First-principles data

bare anatase TiO2(101), surface Ti atom (bonded to H and 5 O; 0.7 Å below the adsorbate-free surface's top heavy atom) beside the adsorbed product of the step SiH3* → SiH2* + H* (earlier: SiH3(NiPr2) dissociates at its bond to NiPr2), coverage 0.86 per nm² / r²SCAN ΔSCF on r²SCAN+rVV10 geometries (remark: its lab check passed, but had no case like this; its calibration, in a metal, may not carry over; the product may have lower forms; less sure, as electrons probably drifted into a level that the hole pulls down; less sure for a transition metal in a compound) / Ti 2p3/2 binding energy (referenced to the vacuum level of the adsorbate-free surface, calibrated to one measured line): 462.67 eV